{"formula": "CsSmSe₂", "sg": "#166", "xc": "PET-OMat-S (machine-learned potential)", "G_Hill [GPa]": 20.03, "aggregate Young's modulus Y (VRH) [GPa]": 49.98, "single-crystal elastic constant C11 [GPa]": 61.90, "single-crystal elastic constant C12 [GPa]": 17.10, "single-crystal elastic constant C13 [GPa]": 19.41, "single-crystal elastic constant C33 [GPa]": 61.49}
{"formula": "Ga₂Al₂InSb₅", "sg": "#8", "case": "ordered, space group Cm", "xc": "PET-OMat-S (machine-learned potential)", "volume [Å3/atom]": 31.3}
{"formula": "CoOsZr₂", "sg": "#166", "xc": "GGA-PBEsol", "remark": "not the ground state", "total magnetic moment per atom [μB per atom]": 0.00}
{"formula": "RhRbSe₂", "sg": "#166", "xc": "GGA-PBEsol", "volume [Å3/atom]": 23.4}
{"formula": "CaS₂ (calcium disulfide)", "sg": "#164", "xc": "LDA", "remark": "doubtful: it includes the strain energy of another functional's geometry", "formation energy from the elements [eV per atom]": -0.82}
{"formula": "AlRhTa₄", "sg": "#97", "xc": "SOGGA11", "volume [Å3/atom]": 17.5}
{"formula": "Zn₄Au₅Si", "sg": "#123", "xc": "GGA-PBEsol", "B0 [GPa]": 137}
{"formula": "Ni₄CoRu₂", "sg": "#44", "xc": "r²SCAN", "total magnetic moment per atom [μB per atom]": 0.60}
{"formula": "Ga₂In", "sg": "#139", "xc": "GGA-PBEsol", "single-crystal elastic constant C44 [GPa]": 10.32}
{"formula": "AlMo₆Si", "sg": "#123", "case": "keeping the Fe₆AlSi lattice", "xc": "PBEsol+SOC", "density of electronic states g(E) within roughly 0.2 eV on either side of the Fermi level [states/eV per atom]": 0.673}
{"formula": "GaIn₇Se₄S₄", "sg": "#156", "case": "external pressure of 2 GPa", "xc": "r²SCAN+D3(BJ)", "CBM effective mass [m0]": 0.17}
{"formula": "PdO2F", "sg": "C2221", "case": "on the lattice of NiO2F", "xc": "HSE03+SOC", "computed electronic band gap [eV]": 0.00}
{"formula": "Ga₂Sr₃As₄", "sg": "#12", "case": "uniaxial strain ∥ [010]: +1%, transverse dimensions constant", "xc": "r²SCAN", "nearest-neighbor distance averaged over all atoms [Å]": 2.654, "distance from arsenic to the closest atom in its first coordination shell [Å]": 2.405, "d_max from As to its first coordination shell [Å]": 2.652}
{"formula": "Hf2SnO", "sg": "Fdd2", "case": "at 6 GPa", "xc": "r²SCAN", "cell length a [Å]": 5.627, "b lattice parameter [Å]": 9.485, "lattice constant c [Å]": 10.47, "volumetric mass density [g/cm3]": 11.69, "nearest-neighbor distance averaged over all atoms [Å]": 2.311, "distance from tin to the closest atom in its first coordination shell [Å]": 3.037}
{"formula": "Os₂Pu", "sg": "#227", "xc": "GGA-PBEsol", "total magnetic moment per atom [μB per atom]": 1.43}
{"formula": "LuGaF6", "sg": "R-3", "xc": "r²SCAN", "volumetric mass density [g/cm3]": 5.238, "average of the 6 shortest interatomic distances from the Lu site [Å]": 2.143}
{"formula": "Fe2Rh5Si", "sg": "Pbam", "xc": "optB88-vdW", "remark": "doubtful: it includes the strain energy of another functional's geometry", "formation energy from the elements [eV per atom]": -0.24}
{"formula": "Ti₂N₂S", "sg": "#36", "case": "under uniaxial strain of +2% in the [001] direction", "xc": "HSE", "computed min. direct gap [eV]": 2.276}
{"formula": "Zn₃P₂O₈", "sg": "#2", "xc": "HSE", "CBM effective mass [m0]": 0.44}
{"formula": "Cs4MoS4", "sg": "P-43m", "case": "on the lattice of Rb4MoS4", "xc": "MACE-MPA-0 (machine-learned potential)", "lowest optical-branch frequency at the BZ center (negative for an imaginary mode) [cm^-1]": 21.19}
{"formula": "AlIr₆Y₂", "sg": "#12", "xc": "GGA-PBEsol", "formation energy from the elements [eV per atom]": -0.58}
{"formula": "VMgH₆", "sg": "#166", "xc": "GAM", "computed electronic band gap [eV]": 0.00}
{"formula": "Pt₂Zr₂VS₁₀", "sg": "#164", "xc": "r²SCAN+D3(BJ)", "density of electronic states g(E) within roughly 0.4 eV on either side of the Fermi level [states/eV per atom]": 0.224, "spin polarisation near the Fermi level [%]": 67.04, "maximum spin magnetic moment on a single atom [Bohr magnetons]": 1.349}
{"formula": "Ga₄CdO₇", "sg": "#15", "xc": "GGA-PBEsol", "computed electronic band gap [eV]": 1.99}